Compound & Space group & Functional & Remark & Mixing enthalpy with respect to P3m1 HfSnS4 and P3m1 HfSnSe4 [meV atom⁻¹] \\
\hline
Hf2Sn2Se5S3 & Cm & PBEsol0 & doubtful: it includes the strain energy of another functional's geometry & -3.868 \\